silver (111) surface, bare before adsorption, with 3.5 × 10¹⁴ Cl atoms/cm² adsorbed, removal of one surface atom as Ag(g), surface area of 0.86 nm² per cell / r2SCAN+rVV10 (remark: not checked against measurements; an upper bound) / removal energy at the easiest site found, with any ligands taken from the surface 3.54 eV
Si(110), with one H on each top Si atom, after adsorbing 4.8 H per nm², removal of one surface atom as SiH2(g), 1.25 nm² cell / r2SCAN+rVV10 (remark: not checked against measurements; a rebuilt layer, which a real surface needn't reach; an upper bound) / removal energy at the easiest site found, with any ligands taken from the surface 2.84 eV
pristine InP(110) after adsorption of 6.1 HF/nm², removal of one surface atom as InF(g), surface area of 1.47 nm² per cell / RPBE//r2SCAN+rVV10 (remark: not checked against measurements; an upper bound) / removal energy at the easiest site found, with any ligands taken from the surface 2.01 eV
initially bare a-HfO<sub>2</sub> with 10.0 HF adsorbed per nm², removal of one surface atom as H2O(g), surface area of 1.20 nm² per cell / HSE06//r2SCAN+rVV10 (remark: not checked against measurements; a rebuilt layer, which a real surface needn't reach; an upper bound; one patch of a glass that a learned potential made) / removal energy at the easiest site found, with any ligands taken from the surface 1.02 eV
(2×1) O/Mo(110) surface (1/2 ML O in 3-fold hollows) with an additional 3.6 adsorbed Cl per nm², removal of one surface atom as MoO2Cl2(g), surface area of 1.12 nm² per cell / rev-vdW-DF2//r2SCAN+rVV10 (remark: not checked against measurements; a rebuilt layer, which a real surface needn't reach; an upper bound) / removal energy at the easiest site found, with any ligands taken from the surface 7.05 eV
copper (110) surface, bare before adsorption, with 8.4 × 10¹⁴ N atoms/cm² adsorbed, removal of one surface atom as Cu(g), surface area of 0.72 nm² per cell / rev-vdW-DF2//r2SCAN+rVV10 (remark: not checked against measurements; a rebuilt layer, which a real surface needn't reach; an upper bound) / removal energy at the easiest site found, with any ligands taken from the surface 3.67 eV
aluminum (110) surface, bare before adsorption, with 26.7 × 10¹⁴ F atoms/cm² adsorbed, removal of one surface atom as AlF(g), surface area of 0.90 nm² per cell / RPBE//r2SCAN+rVV10 (remark: not checked against measurements; a rebuilt layer, which a real surface needn't reach; an upper bound) / removal energy at the easiest site found, with any ligands taken from the surface 2.92 eV
germanium (100) surface, initially bare with p(2×2) buckled dimers, with 3.1 × 10¹⁴ F atoms/cm² adsorbed, removal of one surface atom as GeF2(g), surface area of 1.28 nm² per cell / r2SCAN+rVV10 (remark: not checked against measurements; an upper bound) / removal energy at the easiest site found, with any ligands taken from the surface 3.14 eV